First-principles data

Task: estimate the HSE06 on r2SCAN geometries result for a Zn atom (bonded to 4 O at 1.93 to 2.05 Å) (the higher in coupling of 2 such) in amorphous oxide of Ga and Zn in the atomic ratio 1:5 (defect-free quenched configuration #2) (remark: such values missed their lab check; a learned potential made the glass).
Answer: ⁶⁷Zn quadrupole coupling C_Q (eQV_zz/h) 21.3 MHz

Task: estimate the HSE06 on r2SCAN geometries result for a Zn atom (bonded to 4 O; to 5 O without the defect; 2.47 Å from the defect) at interstitial H (charge -1; as H on metal; nearest metals In at 1.8 Å, In at 2.1 Å, Zn at 2.5 Å, Ga at 2.5 Å and Zn at 3.2 Å) in amorphous 4:2:3 indium-gallium-zinc oxide (remark: such values missed their lab check; a learned potential made the glass; usually not the lowest form at this charge).
Answer: ⁶⁷Zn quadrupole coupling C_Q (eQV_zz/h) -15.8 MHz

Task: estimate the HSE06 on r2SCAN geometries result for a Zn atom (bonded to 4 O; 3.82 Å from the defect) at an O vacancy holding one H (charge -1; as H on metal; the missing O was bonded to 2 Ga and 2 Zn; nearest metals Ga at 1.3 Å, Zn at 1.8 Å, Zn at 2.1 Å, Zn at 3.2 Å and Zn at 3.4 Å) in amorphous oxide of Ga and Zn in the atomic ratio 1:1 (remark: such values missed their lab check; a learned potential made the glass; metals trap two of the electrons, and in HSE06 such forms are almost never as stable as charge +1; the sign means little, as η is near 1).
Answer: ⁶⁷Zn quadrupole coupling C_Q (eQV_zz/h) 11.2 MHz

Q: What does r²SCAN give for a Zn atom (neighbours O at 1.91, 1.93 and 2.03 Å; H at 1.60 Å; nearest metal Zn at 2.61 Å; 1.6 Å from the defect) at interstitial H (charge -1; as H on metal; nearest metals Zn at 1.6 Å, Zn at 1.6 Å, Zn at 2.6 Å, Zn at 2.8 Å and Zn at 3.5 Å) in amorphous Ga-Zn oxide (Ga:Zn = 1:2) (remark: such values missed their lab check; a learned potential made the glass; usually not the lowest form at this charge; includes a lasting rearrangement of the glass)?
A: The ⁶⁷Zn quadrupole coupling C_Q (eQV_zz/h) is 25.6 MHz and the quadrupole asymmetry parameter η is 0.29.

Task: estimate the LAK on r2SCAN geometries result for a Zn atom (bonded to 4 O; 3.85 Å from the defect) at an O vacancy (charge 0; the missing O was bonded to 1 In and 2 Ga; nearest metals In at 1.6 Å, Ga at 1.7 Å, Ga at 2.1 Å, Ga at 3.5 Å and Ga at 3.7 Å) in amorphous In-Ga-Zn oxide (In:Ga:Zn = 1:2:1) (remark: such values missed their lab check; a learned potential made the glass).
Answer: ⁶⁷Zn quadrupole coupling C_Q (eQV_zz/h) 31.4 MHz

Q: What does LAK on r2SCAN geometries give for a Zn atom (bonded to 5 O; to 4 O without the defect; 3.03 Å from the defect) at interstitial H (charge -1; as H on metal; nearest metals Zn at 1.6 Å, Zn at 1.9 Å, In at 2.9 Å, Zn at 3.0 Å and Zn at 3.0 Å) in amorphous In-Zn oxide (In:Zn = 1:3) (remark: such values missed their lab check; a learned potential made the glass; usually not the lowest form at this charge)?
A: The ⁶⁷Zn quadrupole coupling C_Q (eQV_zz/h) is -18.8 MHz.

Q: What does HSE06 on r2SCAN geometries give for a Zn atom (bonded to 4 O at 1.93 to 2.06 Å) in amorphous 5:1:3 indium-gallium-zinc oxide (defect-free quenched configuration #4) (remark: such values missed their lab check; a learned potential made the glass)?
A: The ⁶⁷Zn quadrupole coupling C_Q (eQV_zz/h) is -24.8 MHz.

Task: estimate the LAK on r2SCAN geometries result for a Zn atom (bonded to 3 O; to 4 O without the defect; 3.89 Å from the defect) at an O vacancy holding two H (charge 0; as two H on metals; the missing O was bonded to 1 In and 2 Ga; nearest metals Ga at 2.1 Å, Ga at 2.4 Å, In at 2.5 Å, Ga at 2.9 Å and Ga at 3.3 Å) in amorphous In-Ga-Zn oxide (In:Ga:Zn = 1:4:1) (remark: such values missed their lab check; a learned potential made the glass).
Answer: ⁶⁷Zn quadrupole coupling C_Q (eQV_zz/h) 41.4 MHz

Task: estimate the LAK on r2SCAN geometries result for a Zn atom (bonded to 4 O at 1.93 to 2.16 Å) in amorphous 2:1:1 indium-gallium-zinc oxide (defect-free quenched configuration #7) (remark: such values missed their lab check; a learned potential made the glass).
Answer: ⁶⁷Zn quadrupole coupling C_Q (eQV_zz/h) 24.8 MHz

Q: What does LAK on r2SCAN geometries give for a Zn atom (bonded to 4 O; 2.30 Å from the defect) at interstitial H (charge -1; as a hydroxyl; nearest metals Zn at 2.3 Å, Zn at 2.5 Å, In at 2.8 Å, In at 2.8 Å and Zn at 2.9 Å) in amorphous 3:1:2 indium-gallium-zinc oxide (remark: such values missed their lab check; a learned potential made the glass; it may ionize in a larger cell; metals trap two of the electrons, and in HSE06 such forms are almost never as stable as charge +1)?
A: The ⁶⁷Zn quadrupole coupling C_Q (eQV_zz/h) is 18.4 MHz.

Task: estimate the HSE06 on r2SCAN geometries result for a Zn atom (bonded to 4 O; 3.25 Å from the defect) at interstitial H (charge +1; as a hydroxyl; nearest metals Zn at 2.5 Å, Zn at 2.5 Å, Zn at 2.6 Å, Zn at 2.7 Å and Ga at 3.2 Å) in amorphous In-Ga-Zn oxide (In:Ga:Zn = 1:1:4) (remark: such values missed their lab check; a learned potential made the glass).
Answer: ⁶⁷Zn quadrupole coupling C_Q (eQV_zz/h) 18.1 MHz

Task: estimate the r²SCAN result for a Zn atom (bonded to 4 O at 1.88 to 2.02 Å) in amorphous Ga-Zn oxide (Ga:Zn = 2:1) (defect-free, quenched sample 1) (remark: such values missed their lab check; a learned potential made the glass).
Answer: ⁶⁷Zn quadrupole coupling C_Q (eQV_zz/h) -21.8 MHz and quadrupole asymmetry parameter η 0.35

Task: estimate the LAK on r2SCAN geometries result for a Zn atom (bonded to 4 O at 1.95 to 2.10 Å) in amorphous oxide of In and Zn in the atomic ratio 1:5 (defect-free quenched configuration #1) (remark: such values missed their lab check; a learned potential made the glass).
Answer: ⁶⁷Zn quadrupole coupling C_Q (eQV_zz/h) 29.9 MHz

Q: What does r²SCAN give for a Zn atom (bonded to 4 O at 1.91 to 2.15 Å) in amorphous oxide of In and Zn in the atomic ratio 2:1 (defect-free quenched configuration #1) (remark: such values missed their lab check; a learned potential made the glass)?
A: The ⁶⁷Zn quadrupole coupling C_Q (eQV_zz/h) is 25.5 MHz and the quadrupole asymmetry parameter η is 0.47.

Task: estimate the HSE06 on r2SCAN geometries result for a Zn atom (bonded to 4 O; 3.83 Å from the defect) at an O vacancy (charge +2; the missing O was bonded to 2 In and 1 Ga; nearest metals Ga at 2.4 Å, In at 2.5 Å, In at 2.5 Å, Ga at 3.0 Å and Zn at 3.1 Å) in amorphous InGaZnO4 (remark: such values missed their lab check; a learned potential made the glass).
Answer: ⁶⁷Zn quadrupole coupling C_Q (eQV_zz/h) 28.7 MHz

Q: What does HSE06 on r2SCAN geometries give for a Zn atom (bonded to 4 O; 3.62 Å from the defect) at an O vacancy holding two H (charge +2; as one H on metal and a hydroxyl; the missing O was bonded to 1 In, 1 Ga and 1 Zn; nearest metals Zn at 1.7 Å, Ga at 2.0 Å, In at 2.8 Å, Zn at 3.3 Å and Zn at 3.3 Å) in amorphous 5:1:6 indium-gallium-zinc oxide (remark: such values missed their lab check; a learned potential made the glass; the sign means little, as η is near 1)?
A: The ⁶⁷Zn quadrupole coupling C_Q (eQV_zz/h) is 15.3 MHz.

Task: estimate the HSE06 on r2SCAN geometries result for a Zn atom (bonded to 4 O and 1 H; to 4 O without the defect; 1.92 Å from the defect) at interstitial H (charge -1; as H on metal; nearest metals Ga at 1.6 Å, Zn at 1.9 Å, Ga at 2.5 Å, Zn at 3.2 Å and Zn at 3.5 Å) in amorphous In-Ga-Zn oxide (In:Ga:Zn = 1:3:6) (remark: such values missed their lab check; a learned potential made the glass; usually not the lowest form at this charge).
Answer: ⁶⁷Zn quadrupole coupling C_Q (eQV_zz/h) -18.8 MHz

Task: estimate the HSE06 on r2SCAN geometries result for a Zn atom (bonded to 4 O; 3.67 Å from the defect) at an O vacancy holding one H (charge +1; as H on metal; the missing O was bonded to 4 In; nearest metals In at 2.1 Å, In at 2.2 Å, In at 2.2 Å, In at 2.4 Å and Zn at 3.5 Å) in amorphous oxide of In and Zn in the atomic ratio 1:1 (remark: such values missed their lab check; a learned potential made the glass).
Answer: ⁶⁷Zn quadrupole coupling C_Q (eQV_zz/h) 22.6 MHz

Q: What does LAK on r2SCAN geometries give for a Zn atom (bonded to 4 O; 3.57 Å from the defect) at an O vacancy holding two H (charge +2; as one H on metal and a hydroxyl; the missing O was bonded to 2 In and 2 Zn; nearest metals Zn at 2.0 Å, In at 2.1 Å, In at 2.6 Å, Zn at 3.0 Å and Zn at 3.0 Å) in amorphous In-Zn oxide (In:Zn = 1:2) (remark: such values missed their lab check; a learned potential made the glass)?
A: The ⁶⁷Zn quadrupole coupling C_Q (eQV_zz/h) is 23.0 MHz.

Q: What does r²SCAN give for a Zn atom (bonded to 4 O; 3.52 Å from the defect) at an O vacancy holding one H (charge -1; as H on metal; the missing O was bonded to 3 In and 1 Ga; nearest metals Ga at 2.0 Å, In at 2.3 Å, In at 2.3 Å, In at 2.8 Å and Zn at 3.5 Å) in amorphous 3:2:1 indium-gallium-zinc oxide (remark: such values missed their lab check; a learned potential made the glass; it may ionize in a larger cell; metals trap two of the electrons, and in HSE06 such forms are almost never as stable as charge +1; includes a lasting rearrangement of the glass; the sign means little, as η is near 1)?
A: The ⁶⁷Zn quadrupole coupling C_Q (eQV_zz/h) is 19.8 MHz and the quadrupole asymmetry parameter η is 0.91.

Q: What does HSE06 on r2SCAN geometries give for a Zn atom (bonded to 4 O; 3.92 Å from the defect) at an O vacancy holding two H (charge +2; as one H on metal and a hydroxyl; the missing O was bonded to 2 In and 2 Zn; nearest metals In at 2.2 Å, In at 2.6 Å, Zn at 2.7 Å, Zn at 3.0 Å and In at 3.8 Å) in amorphous 2:1:2 indium-gallium-zinc oxide (remark: such values missed their lab check; a learned potential made the glass; the structure isn't a minimum in HSE06)?
A: The ⁶⁷Zn quadrupole coupling C_Q (eQV_zz/h) is 21.6 MHz.

Q: What does LAK on r2SCAN geometries give for a Zn atom (bonded to 3 O; to 4 O without the defect; 2.57 Å from the defect) at an O vacancy holding two H (charge 0; as two H on metals; the missing O was bonded to 1 In and 3 Zn; nearest metals Zn at 1.8 Å, In at 2.1 Å, Zn at 2.1 Å, Zn at 2.6 Å and Zn at 3.5 Å) in amorphous 1:1:2 indium-gallium-zinc oxide (remark: such values missed their lab check; a learned potential made the glass)?
A: The ⁶⁷Zn quadrupole coupling C_Q (eQV_zz/h) is 49.5 MHz.

Q: What does HSE06 on r2SCAN geometries give for a Zn atom (bonded to 4 O; 3.06 Å from the defect) at interstitial H (charge -1; as a hydroxyl; nearest metals Zn at 2.4 Å, Zn at 2.5 Å, In at 2.6 Å, In at 2.6 Å and In at 2.7 Å) in amorphous 2:1:3 indium-gallium-zinc oxide (remark: such values missed their lab check; a learned potential made the glass; metals trap two of the electrons, and in HSE06 such forms are almost never as stable as charge +1; includes a lasting rearrangement of the glass)?
A: The ⁶⁷Zn quadrupole coupling C_Q (eQV_zz/h) is 13.5 MHz.